Calculated properties

thermal ALD of Rh on Rh(111) from Rh(MeCp)(chd), then N2H4, doses: 10 Pa for 2 s then 100 Pa for 10 s, with 5 s purges, chd: 1,3-cyclohexadiene by a mean-field microkinetic model on optB88-vdW//rev-vdW-DF2 (worse than guessing on published processes) (remark: this model missed its lab check; the model has no sink for the precursor's carbon, so any that stays limits growth; no growth of Rh, with solid C favoured; that may be false, as this functional puts deposition too far uphill) -> net GPC (Rh, 100 °C) 0.00 atoms/nm², net GPC (Rh, 200 °C) 0.00 atoms/nm², net GPC (Rh, 300 °C) 0.0063 atoms/nm²